Simulation summary

When the reaction Rh(EtCp)* → Rh* + (EtCp)* on Rh(211) is calculated with rev-vdW-DF2 (remark: an earlier saddle may be higher), the rhodium-carbon distance in the activated complex (bond being broken) is 2.92 Å, the transition-state imaginary-mode wavenumber with immobile slab atoms, sign dropped is 18 cm^-1, the transition-state net Bader charge of the adsorbate is -0.11 e and the zero-point energy contribution to the forward activation barrier is -0.03 eV.